r2SCAN-D4/SMD//B3LYP-D4 with 12 explicit outer waters gives the aqueous equilibrium [Au(H2O)4]³⁺ + C3H4N2 ⇌ [Au(C3H4N2)(H2O)3]³⁺ + H2O (ligand, in any protonation state: imidazole) (remark: the same calculation in ωB97M-V/SMD missed its lab check; the method's mean absolute error on like measurements is 1.9 log units) a log K for binding at 25 °C of 12.8.

PBE0-D3(BJ)/SMD//B3LYP-D4 with 12 explicit outer waters gives [Ni(NH2OH)(H2O)5]²⁺(aq) + NH2OH(aq) ⇌ [Ni(NH2OH)2(H2O)4]²⁺(aq) + H2O (ligand, in any protonation state: hydroxylamine) (remark: the same calculation in ωB97M-V/SMD missed its lab check; the method's mean absolute error on like measurements is 2.2 log units) a log K for binding at 25 °C of 3.1.

ωB97M-V/SMD//B3LYP-D4 with no outer waters predicts that [Pt(NH3)(H2O)3]²⁺(aq) + NH3(aq) ⇌ [Pt(NH3)2(H2O)2]²⁺(aq) + H2O (remark: this method missed its lab check; the method's mean absolute error on like measurements is 8.1 log units) has a log K for binding at 25 °C of 15.3 and a standard reaction Gibbs energy at 25 °C of -87.6 kJ/mol.

ωB97M-V/C-PCM//B3LYP-D4 with no outer waters predicts that the aqueous equilibrium [Hg(H2O)6]²⁺ + C2O4²⁻ ⇌ [Hg(C2O4)(H2O)3] + 3 H2O (ligand, in any protonation state: oxalate) (remark: the same calculation in ωB97M-V/SMD missed its lab check) has a log K for binding at 25 °C of 20.0.

ωB97M-V/SMD//B3LYP-D4 with no outer waters predicts that the reaction [PtCl(H2O)3]⁺ + Cl⁻ ⇌ [PtCl2(H2O)2] + H2O in aqueous solution (remark: this method missed its lab check; the method's mean absolute error on like measurements is 8.1 log units) has a log K for binding at 25 °C of 14.6 and a standard reaction Gibbs energy at 25 °C of -83.4 kJ/mol.

ωB97M-V/SMD//B3LYP-D4 with no outer waters predicts that the aqueous equilibrium [Co(H2O)6]²⁺ + C6H5O3⁻ ⇌ [Co(C6H5O3)(H2O)4]⁺ + 2 H2O (ligand, in any protonation state: maltolate) (remark: this method missed its lab check; the method's mean absolute error on like measurements is 8.1 log units) has a log K for binding at 25 °C of 14.5 and a standard reaction Gibbs energy at 25 °C of -82.6 kJ/mol.

ωB97M-V/C-PCM//B3LYP-D4 with no outer waters gives Au(H2O)2+ + NO3- = Au(NO3)(H2O) + H2O (aqueous) (ligand, in any protonation state: nitrate) (remark: the same calculation in ωB97M-V/SMD missed its lab check) a log K for binding at 25 °C of 6.0.

PBE0-D3(BJ)/SMD//B3LYP-D4 with 12 explicit outer waters predicts that the aqueous equilibrium [Ru(NH3)5(H2O)]²⁺ + NH3 ⇌ [Ru(NH3)6]²⁺ + H2O (remark: the same calculation in ωB97M-V/SMD missed its lab check; the method's mean absolute error on like measurements is 2.2 log units) has a log K for binding at 25 °C of 6.6.